α-cristobalite SiO₂(101) with 4.9 single Si-OH groups per nm², etch step (*O)2(*S)SiF + H2O(g) → (*O)(*S)SiF(OH) + *OH (H2O breaking the Si-O back bond; S in place of one of the site's O neighbours), 1.63 nm² supercell / HSE06-D3(BJ)//r2SCAN+rVV10 (remark: r2SCAN+rVV10 missed its lab check on barriers) / activation barrier (from the adsorbed state): 1.89 eV / transition-state energy (relative to the separated reactants): 1.28 eV / reverse barrier: 0.85 eV